Computed values

Within r2SCAN+rVV10, the band of the symmetric Co-Cl stretch of Cl bonded to three Co (mixed with the motion of the slab's own bonds; Mo-Cl stretch of Cl bonded to two Co and Mo; one mode per cell) at the reacting site after the step MoCl5 → MoCl4* + Cl* on clean Co(0001) surface (0.8 nm² cell) (remark: not checked against measurements; the product may have lower forms) is found to have an infrared intensity (per cell, field normal to the surface) of 1.9 km/mol.